First-principles data

## 2H-GaP, (11-20) surface, 9.6 Å thick film
PBE+D3(BJ) results
remark: doubtful: it includes the strain energy of another functional's geometry
surface energy: 0.93 J/m2
experiment: GaP (zinc-blende, F-43m): surface energy = 1.9 J/m² ((110) face)

## Al4CoLa (space group Pmma), (0 0 1) surface, 13.8 Å thick film
LDA results
remark: doubtful: it includes the strain energy of another functional's geometry
surface energy: 1.31 J/m2

## vacancy-ordered double perovskite SnRb2Br6, (1 1 1) surface, 18.4 Å thick film
WC results
remark: doubtful: it includes the strain energy of another functional's geometry
surface energy: 0.10 J/m2

## InLiSe2 (space group Pna21), (0 1 0) surface, 12.6 Å thick film
r2SCAN results
surface energy: 0.43 J/m2

## RuMoSi (space group F-43m), (1 1 0) surface, 8.1 Å thick film
LDA results
remark: doubtful: it includes the strain energy of another functional's geometry
surface energy: 2.88 J/m2

## HInO2 (space group Pmn21), (1 0 0) surface, 8.1 Å thick film
revPBE+D3(BJ) results
remark: doubtful: it includes the strain energy of another functional's geometry
surface energy: 1.55 J/m2

## rutile HfO2, (0 0 1) surface, 6.4 Å thick film
LDA results
surface energy: 1.94 J/m2

## CrNbN (space group P4/nmm), (1 0 0) surface, 6.0 Å thick film
CHGNet 0.3.0 (machine-learned potential) results
surface energy: 1.60 J/m2